Task: estimate the transition-state theory on optB88-vdW//r²SCAN+rVV10 result for the reaction O-H* + HfCl4 → O-HfCl3* + HCl at a full inhibitor layer of 3-hexyne (bound by hexyne + H* → C6H11*; 2.5 per nm²), less one molecule per cell, on a-HfO2 with a surface OH coverage of 6.7 per nm² (cell footprint 1.19 nm², gas pressure set to 10 Pa) (remark: not checked against measurements; one patch of a glass that a learned potential made; with estimated vibrations).
Answer: log10 of the net rate per site in s⁻¹, ignoring competing reactions (150 °C) 4.2, log10 of the net rate per site in s⁻¹, ignoring competing reactions (250 °C) 4.1 and log10 of the net rate per site in s⁻¹, ignoring competing reactions (350 °C) 4.1

Q: What does r²SCAN+rVV10 give for a surface In atom (bonded to 6 O; 3.7 Å below the adsorbate-free surface's top heavy atom) beside reacted InEt3 (split into C4H10In (on O) and C2H5 (on In)) on InGaZnO4 (amorphous, bare surface) (surface concentration Γ = 0.86 nm⁻²) (remark: one small patch, and a learned potential made the glass; other products may be lower)?
A: The shortest bond length In-O is 2.10 Å and the longest bond length In-O is 2.42 Å.

Q: What does DFT-HSE06 give for polar orthorhombic (Pca21) Hf0.5Zr0.5O2 with Ba on 6.25% of the cation sites and Ta on 12.5% of the cation sites (stress-free, one quasi-random Hf13Zr13Ta4Ba2O64 cell) (remark: not checked against measurements)?
A: The lattice constant a is 5.305 Å, the lattice constant b is 5.088 Å and the lattice constant c is 5.101 Å.

Task: estimate the r²SCAN+rVV10 result for Hf (single atom) / free-standing pristine 1L 1T-HfSe2 (at the saddle point for penetration through the sheet).
Answer: distance from the sheet's mid-plane 0.93 Å, Bader charge of Hf 1.56 e, shortest Hf-Se distance 2.49 Å, shortest Hf-Hf distance 2.91 Å and deformation energy of the sheet 5.22 eV

Q: What does LC-ωPBE give for an O vacancy near the interface of monoclinic HfO2(001) on amorphous SiO2 (6.0 Å into the amorphous SiO2 from interface 1, total charge 0, reaction: Si-Si + a free H atom → Si• + H-Si, or a bridge of H) (remark: one path at one site in one model; not checked against measurements)?
A: The forward barrier is 0.09 eV, the reverse barrier is 0.66 eV and the reaction energy (final less initial state) is -0.57 eV.

Q: What does DFT-r2SCAN give for polar orthorhombic (Pca21) ZrO2 with Ce on 6.25% of the cation sites ((111) film at -3% biaxial strain, one quasi-random Zr30Ce2O64 cell, uniform polarization reversal with oxygen crossing the cation planes, through Pbcm) (remark: not checked against measurements)?
A: The switching barrier is 117.4 meV per formula unit, the energy of the reversed state relative to the start, with the dopants left in place is 8.3 meV per formula unit and the spontaneous polarization (half the charge switched along c) is 67.4 μC/cm².

Q: What does transition-state theory on ωB97M-V//r²SCAN+rVV10 give for the etch step *AlF3 + *O + HF(g) + HF(g) → *AlF3-F + *O-H + HF(g) (HF splitting its H-F bond over AlF3 and O, with a second HF as the proton's relay) on fluorinated α-Al2O3(0001), with 15.3 bridging F per nm² (surface area of 1.37 nm² per cell) (remark: not checked against measurements; a lower path may exist; a surface atom is also pulled from its site)?
A: The log10 of the rate constant of crossing the barrier in s⁻¹ (from the adsorbed state, 25 °C) is -51.6, the log10 of the rate constant of crossing the barrier in s⁻¹ (from the adsorbed state, 250 °C) is -25.1 and the log10 of the rate constant of crossing the barrier in s⁻¹ (from the adsorbed state, 600 °C) is -11.1.

Q: What does DFT-r2SCAN give for tungsten replacing hafnium in HfZrO4 [Pc, monoclinic] (net magnetization 0 μB (q = +2), 1 μB (q = +1)) (remark: the host also self-traps holes; such energies were too low in their lab check)?
A: The vertical emission energy if radiative (hole capture at charge +1) is 1.58 eV and the vertical photoionization energy (hole release from charge +2) is 3.30 eV.

Q: What does PBEsol on r²SCAN geometries give for dissolved Co in NiAl [Pm-3m] (rich limits set by the pure elements or spontaneous vacancies, ignoring other compounds) (remark: the same calculation in r2SCAN missed its lab check; this route is in doubt)?
A: The equilibrium activation energy of diffusion by Ni vacancies, from its most stable site (Ni-rich) is 4.19 eV, the equilibrium activation energy of diffusion by Al vacancies, from its most stable site (Ni-rich) is 2.99 eV, the equilibrium activation energy of diffusion by Ni vacancies, from its most stable site (Al-rich) is 3.08 eV and the equilibrium activation energy of diffusion by Al vacancies, from its most stable site (Al-rich) is 6.35 eV.

Task: estimate the rev-vdW-DF2//r²SCAN+rVV10 result for the reaction Ru(tmm)(CO)3 → Ru(tmm)(CO)2* + CO (Ru(tmm)(CO)3 = tricarbonyl(trimethylenemethane)ruthenium) at a full inhibitor layer of acetylacetone (enol) (bound by Hacac + OH* → C5H7O2* + H2O; 3.0 per nm²) on hydroxylated (-111) surface of monoclinic ZrO2, with 4.5 bridging OH groups per nm² (A = 1.33 nm² per cell) (remark: not checked against measurements; from a constrained structure, not a true saddle).
Answer: transition-state energy (relative to the separated reactants) 3.72 eV, activation barrier (from the adsorbed state) 4.14 eV and shift of the transition-state energy by the inhibitor (inhibited less uninhibited surface, each at its best site) 2.79 eV

Q: What does RPBE//r²SCAN+rVV10 give for H-passivated Si(111) slab, one H per top Si atom, with 5.2 HCl per square nanometre adsorbed on it (surface area of 1.15 nm² per cell) (remark: a rebuilt layer, which a real surface needn't reach; r2SCAN+rVV10 missed its lab check on level shifts)?
A: The shift of the vacuum level from the unmodified surface (against the potential deep in the slab) is 0.62 eV.

Q: What does r²SCAN+rVV10//rev-vdW-DF2 give for solid Ga(C4H10NO)(Me)2 (C4H10NO has SMILES CNCCC[O-]) (molecular crystal, space group P21, 2 formula units per primitive cell) (remark: the same calculation in rev-vdW-DF2 missed its lab check on differences between like compounds)?
A: The static sublimation energy (no vibrations) is 121.4 kJ/mol and the sublimation enthalpy at 298 K is 116.3 kJ/mol.

Task: estimate the ωB97M-V//ωB97X-D3(BJ) result for the gas-phase reaction TiF4 + HCl → TiClF3 + HF.
Answer: Eckart tunneling factor at the highest transition state (100 °C) 1.2, Eckart tunneling factor at the highest transition state (200 °C) 1.1, Eckart tunneling factor at the highest transition state (300 °C) 1.1 and Eckart tunneling factor at the highest transition state (400 °C) 1.1

Task: estimate the LAK on r²SCAN geometries result for an O atom (neighbours Ga at 1.86 Å (which has 4 O), Ga at 1.92 Å (3 O), Ga at 1.92 Å (4 O); 2.67 Å from the defect) at an O vacancy (charge +1; the missing O was bonded to 1 In and 2 Ga; nearest metals In at 1.4 Å, Ga at 1.8 Å, Ga at 3.2 Å, Ga at 3.3 Å and Ga at 3.4 Å) in amorphous In-Ga-Zn oxide (In:Ga:Zn = 1:4:1) (remark: not checked against measurements; a learned potential made the glass; this form is never the stable one in HSE06).
Answer: isotropic ¹⁷O hyperfine coupling -51.6 MHz, principal ¹⁷O hyperfine value (smallest in size) -40.4 MHz, principal ¹⁷O hyperfine value (middle in size) -40.8 MHz and principal ¹⁷O hyperfine value (largest in size) -73.7 MHz

Q: What does DFT-r2SCAN give for the (100) surface of PtAl2 [Fm-3m, cubic] (fluorite-type structure, 17.7 Å slab, relaxed in the 1×1 cell, cut between atomic planes 1.47 Å apart, with Pt outermost on one side and Al on the other, on the side cut with Pt outermost, for the Al atom 1.31 Å below the outermost atom)?
A: The outward displacement from the bulk site is -0.01 Å, the lateral displacement from the bulk site is 0.00 Å, the Bader charge is 1.98 e and the shortest Al-Pt distance is 2.462 Å.

Task: estimate the DFT-r2SCAN result for RuAl [Pm-3m, cubic] (stretched along [110], otherwise unconstrained) (remark: run without spin, though a magnetic state lies lower at the highest stress).
Answer: volume change (at 15% tensile strain) 8.8 %

Q: What does DFT-r2SCAN give for V_O with added N near the a-Al2O3/a-InGa3Zn2O8 interface (distance from interface 1 into the amorphous InGa3Zn2O8: 0.3 Å) (remark: one site in one model; shallow levels aren't counted; a nearby site is lower; a lower state of another sort isn't counted; includes a wider rearrangement of the stack)?
A: The stable charge with the Fermi level at the VBM of amorphous InGa3Zn2O8 is 4 e and the stable charge with the Fermi level at the CBM of amorphous InGa3Zn2O8 is -1 e.

Task: estimate the PBEsol (partly with r²SCAN force constants) + T-matrix and Boltzmann transport result for potassium replacing indium in bixbyite In2O3 [Ia-3, cubic] (In position of site symmetry S6, defect charge -2, electron-phonon scattering not included) (remark: the same calculation in r2SCAN missed its lab check on dopants that give free carriers; the defect's scattering is probably a little low; rough, as an atom is too loosely held to be harmonic).
Answer: lattice thermal conductivity at 300 K (1e17 defects/cm³) 12.8 W/(m K), lattice thermal conductivity at 300 K (1e18 defects/cm³) 12.8 W/(m K), lattice thermal conductivity at 300 K (1e19 defects/cm³) 12.6 W/(m K), lattice thermal conductivity at 300 K (1e20 defects/cm³) 11.3 W/(m K) and lattice thermal conductivity at 300 K (1e21 defects/cm³) 7.29 W/(m K)

Task: estimate the PBE0-D3(BJ)//ωB97X-D3(BJ) result for the electron-attachment-induced fragmentation of vapor-phase HfOF into HfO⁻ and neutral F (remark: not checked against measurements).
Answer: thermochemical threshold energy at 0 K 5.18 eV

Q: What does r²SCAN+rVV10//rev-vdW-DF2 give for adsorbed CH3Cl on the Si termination of C49-TiSi2(021) (indexed with a < c < b) (remark: the same calculation in rev-vdW-DF2 missed its lab check on binding energies)?
A: The harmonic free energy of adsorption at 10 Pa (200 °C) is 0.71 eV, the harmonic free energy of adsorption at 10 Pa (300 °C) is 0.91 eV and the harmonic free energy of adsorption at 10 Pa (400 °C) is 1.10 eV.

Task: estimate the HSE06+rVV10 on r²SCAN+rVV10 geometries result for single Pd atom on freestanding 1T-HfSe2 monolayer with two Se vacancies at nearest sites on opposite faces (remark: not checked against measurements; the empty opening is metastable; leaving the opening costs more).
Answer: barrier to pass through the sheet from where it lands 0.97 eV

Q: What does r²SCAN on r²SCAN+rVV10 geometries give for reacted BH3 (split into BH2 (on O) and H (on Si)) on amorphous SiO2 with 4.1 OH per nm² (coverage 0.69 per nm²) (remark: one small patch, and a learned potential made the glass; the surface is metastable, as it has a lower form; other products may be lower)?
A: The shift of the vacuum level by the adsorbate (relative to the adsorbate-free surface) is -0.25 eV.

Q: What does r²SCAN+rVV10 give for (001)-oriented polar orthorhombic Hf0.5Zr0.5O2 (space group Pca2_1) between short-circuited (110)-oriented molybdenum electrodes (4 cation layers, ordered cation arrangement, mismatch taken up by straining the bcc Mo, abrupt interfaces, no domain walls, P = 0 taken at cubic fluorite) (remark: not checked against measurements; rough, as the film has no bulk-like middle)?
A: The out-of-plane zero-field polarization of the structure in the film's middle (counted from cubic fluorite) is 52.8 μC/cm² and the out-of-plane strain in the film's middle (relative to the bulk at the same in-plane lattice) is -0.2 %.

Task: estimate the ωB97M-V/SMD//B3LYP-D4 result for the aqueous-phase silicon–germanium bond oxidation of Si(OSiH3)2(GeH3)-GeH3 (a model cluster for SiGe covered by its native oxide) with H2O2 as the oxidant (3 additional explicit water molecules, 1 M etchant, stepwise oxidation) (remark: this method missed its lab check; in ωB97M-V/SMD it lies below a neighboring minimum, so is no barrier from that side).
Answer: Gibbs energy of the first transition state relative to the separated reactants (Si-O forms and H transfer, 25 °C) 66.5 kJ/mol